Calculated properties

Neutral interstitial Zn (Zn_i) in ordered ZnS0.5Se0.5 (space group R3m) (cell size N_atoms = 28) was studied in HSE06@PBE, where its calculated widest gap near the Fermi level equals 1.337 eV and its calculated gap between filled and empty levels equals 1.105 eV.
A 2D slab of ordered W0.5Mo0.5Se2 (space group C2/m) (1L) was studied in PET-OMAD-S+D3(BJ) (machine-learned potential), where its cleavage energy equals 0.9 J/m².
Within r²SCAN, TaSrNO2 (space group Pmc21) is found to have a calculated band gap of 1.5 eV. Experiment gives TaSrNO2 (perovskite, I4/mcm) an optical gap of 2.1 eV (powder, from absorption onset wavelength, diffuse reflectance).
Within r²SCAN, neutral Sn on the Si site (Sn_Si) (site 1 of 9) in ordered Sn0.1Si0.9 (space group Cm) (Si-rich environment, 30 atoms per supercell) is found to have a formation energy of -0.3 eV.
Within r²SCAN, the (11-20) surface of WMo6 (space group R-3) (17.6 Å film) is found to have a density of states within about 0.2 eV of the Fermi level of 0.618 states/eV per atom.
O substituting for B (site 1 of 2) in Rh6B2Sn5 (space group P-62m) (1 in 4) was studied in LDA, where its density of states within about 0.4 eV of the Fermi level equals 0.458 states/eV per atom.
Within PBEsol, a (11-20) slab of ordered AlAs0.5Sb0.5 (space group R3m) (8.5 Å thick layer) (remark: doubtful: it includes the strain energy of another functional's geometry) is found to have a surface energy of 0.6 J/m².
The (11-20) surface of SnGe (space group P63/mmc) (9.7 Å film) was studied in PET-OMat-S (machine-learned potential), where its surface energy equals 0.4 J/m².
Within MACE-MPA-0 (machine-learned potential), a (0001) slab of 4H-germanium (H-terminated 19.7 Å slab) is found to have a surface energy relative to the bulk and H2 molecules of 0.295 J/m².
A (11-20) slab of ordered InGa0.5Al0.5O3 (space group R-3) (7.9 Å thick layer) was studied in HSE06@PBE, where its electron affinity equals 4.8 eV.
Within PBE, the (001) surface of stishovite (SiO2) (space group P42/mnm) (6.7 Å film) is found to have a mean distance to the nearest neighbour of 1.718 Å, a distance between the film's outermost nuclei of 5.652 Å and a shortest distance between two atoms of 1.669 Å.
NiIr5Mg2B2 (space group P4/mbm) was studied in PET-OMat-S (machine-learned potential), where its volume equals 13 Å³ per atom.
ordered Cs0.75Rb0.25H (space group Pm-3m) was studied in PBEsol, where its electron effective mass equals 0.47 electron masses.
Within PBEsol, ordered Sc0.5In0.25Ga0.25N (space group Pmm2) (remark: doubtful) is found to have a hole mass (harmonic mean over directions) of 0.574 m_e.
ordered Ga0.5Al0.5P0.5Sb0.5 (space group R3m) was studied in r²SCAN (remark: doubtful), where its electron effective mass equals 0.29 electron masses.
Al replacing Sn (Al_Sn) (site 3 of 3) in Sn3HfS7Se (space group Pm) (on 1 of 6 sublattice sites) was studied in PBE (remark: doubtful: it includes the strain energy of another functional's geometry), where its substitution energy equals -1.0 eV.